Bi$_{3}$SnAl$_{2}$K (R3m)
functional: DFT-r2SCAN
density: 5.64 g/cm³
energy above competing phases: 43 meV/atom
cohesive energy: 2.72 eV/atom

Co$_{2}$YSi$_{2}$ (I4/mmm)
functional: DFT-r2SCAN
density: 6.05 g/cm³
energy above competing phases: -96 meV/atom
cohesive energy: 5.34 eV/atom
states at Fermi level: 0.42 per eV per atom

TiAlLaBaO$_{6}$ (F-43m)
functional: r²SCAN+U
density: 6.28 g/cm³

TiTa10Nb3C7 (P3)
functional: DFT-r2SCAN
density: 12.71 g/cm³
energy above competing phases: 5 meV/atom
cohesive energy: 8.15 eV/atom
states at Fermi level: 0.16 per eV per atom

PbYBi3Si3O13 (P63)
functional: DFT-r2SCAN
density: 6.98 g/cm³
energy above competing phases: 15 meV/atom
cohesive energy: 5.48 eV/atom

WMgTbLiN$_{4}$ (Pc)
functional: DFT-r2SCAN
density: 6.40 g/cm³
energy above competing phases: 24 meV/atom

HfScCAs (P6$_{3}$mc)
functional: r²SCAN+rVV10
density: 8.06 g/cm³
energy above competing phases: 259 meV/atom
cohesive energy: 6.53 eV/atom
states at Fermi level: 0.34 per eV per atom

Fe$_{9}$V$_{7}$Sb$_{8}$ (F-43m)
functional: DFT-r2SCAN
density: 7.42 g/cm³
energy above competing phases: 98 meV/atom
cohesive energy: 4.03 eV/atom
states at Fermi level: 0.66 per eV per atom

W$_{2}$TaGeSi$_{5}$ (I4mm)
functional: DFT-r2SCAN
density: 10.03 g/cm³
energy above competing phases: 64 meV/atom
cohesive energy: 5.95 eV/atom
states at Fermi level: 0.18 per eV per atom

BaLa4Si3O13 (P-3)
functional: DFT-r2SCAN
density: 5.38 g/cm³
energy above competing phases: -25 meV/atom
cohesive energy: 6.82 eV/atom

AcKTe$_{2}$ (R-3m)
functional: r²SCAN+rVV10
density: 5.31 g/cm³
energy above competing phases: -107 meV/atom
cohesive energy: 4.20 eV/atom

Pd$_{4}$Rh$_{4}$Ge (I4/mmm)
functional: DFT-r2SCAN
density: 11.72 g/cm³
energy above competing phases: 151 meV/atom
states at Fermi level: 1.19 per eV per atom